formula, symmetry, system, functional, result
ZrTiN2, P4/mmm, "(110) surface, 6.7 Å film", DFT-PBEsol, N(E) within ~0.2 eV of EF 0.436 states/eV per atom
Ru, Fm-3m, -, DFT-r2SCAN, N(E) within ~0.2 eV of EF 1.020 states/eV per atom; average vF 7.173 10⁵ m/s
IrCoNiCu(110) surface, #25, 8.5 Å thick film, DFT-PBE, N(E) within ~0.2 eV of EF 1.203 states/eV per atom; spin polarization P close to the Fermi level -30.76 %; maximum atom-resolved spin moment 1.860 μB
ordered W₀.₆Mo₀.₄(110) surface, #12, 8.4 Å thick film, DFT-PBEsol, N(E) within ~0.2 eV of EF 0.745 states/eV per atom